NbWCN (P3m1), +0.75% biaxial strain in the (0001) plane by DFT (PBEsol) => volume 10.7 Å³/atom
CdSeTeZn (P3m1, no. 156) by PET-MAD-S 1.6 (machine-learned potential) => volume 28.7 Å³/atom